- BaCuPS4 (space group I-4): PET-OMAD-S (machine-learned potential) E_f -0.85 eV per atom